| compound | symmetry | system | method | remark | result |
|---|---|---|---|---|---|
| YCoP2 | I-4m2 | - | HSE06 | without LO-TO splitting | top optical phonon 390 cm-1 |
| orthorhombic cesium lead bromide | - | +1.6% uniaxial strain along [001] | LDA | - | calculated smallest direct gap 2.788 eV |
| CdAl2SeTe3 | P1 | +3% uniaxial strain along [010] | r2SCAN | - | calculated band gap 2.0 eV |
| RbScSe2 | R-3m | - | WC | - | calculated band gap 1.3 eV |
| KLiZn3O4 | Cm | - | DD-RSH-CAM | - | calculated smallest direct gap 5.122 eV |
| Ge5Si | P21 | - | r2SCAN | - | mean electron mass 0.14 m_e |
| C2HgN2Te2 | P21/c | - | LDA | - | calculated smallest direct gap 1.666 eV |
| CdAuSn | F-43m | on the lattice of AgAuSn | PBEsol | without LO-TO splitting | top optical phonon 142 cm-1 |
| MgTl2SiSe4 | I-42m | - | PBEsol | - | hole mass (harmonic mean over directions) 0.506 m_e; shear modulus (Hill average) 13.16 GPa; Young's modulus (Hill average) 34.64 GPa; elastic constant C11 47.51 GPa; elastic constant C12 19.66 GPa |
| Zr3ScAu4 | I4mm | - | HSE06 | without LO-TO splitting | top optical phonon 236 cm-1 |
| YSc2AlN4 | Cmmm | +2.4% biaxial strain in the (010) plane | PBEsol | - | energy relative to the unstrained cell 13.22 meV/atom; mean in-plane stress, positive in tension 7.410 GPa |
| WB4 (tungsten tetraboride) | P63/mmc | - | HSE06 | doubtful: it includes the strain energy of another functional's geometry | energy of formation -0.2 eV/atom |
| In2NAs | R3m | on the lattice of In2NP | v2-sregTM | - | density of states within about 0.2 eV of the Fermi level 0.158 states/eV per atom; mean Fermi velocity 3.636 10⁵ m/s |
| ordered Mg0.5Cd0.25Zn0.25O | I-42m | - | r2SCAN | - | calculated smallest direct gap 1.906 eV |
| AuCu2In | I-4m2 | - | PBEsol | - | density of states within about 0.2 eV of the Fermi level 0.308 states/eV per atom; mean Fermi velocity 10.15 10⁵ m/s; elastic constant C11 143.1 GPa; elastic constant C12 149.8 GPa; elastic constant C13 119.1 GPa; elastic constant C33 178.4 GPa |
| ordered Mg0.25Cd0.25Hg0.5S | P3m1 | - | PBEsol | - | hole mass (harmonic mean over directions) 0.168 m_e; shear modulus (Hill average) 16.39 GPa; Young's modulus (Hill average) 45.02 GPa; elastic constant C11 83.33 GPa; elastic constant C12 51.88 GPa |